{"compound": "Zr2MgAl", "space_group": "Pmmm", "method": "PBEsol", "electron-phonon resistivity at 300 K [μΩ·cm]": 32.0}
{"compound": "HfZrTa2N4", "space_group": "Pmm2", "method": "r²SCAN", "electron-phonon resistivity at 300 K [μΩ·cm]": 27.9}
{"compound": "Zn2Y3Sr", "space_group": "P4/mmm", "method": "r²SCAN", "electron-phonon resistivity at 300 K [μΩ·cm]": 94.7}
{"compound": "CuNiSrSi", "space_group": "R3m", "system": "keeping the SrNiCuGa lattice", "method": "r²SCAN", "electron-phonon resistivity at 300 K [μΩ·cm]": 16.1}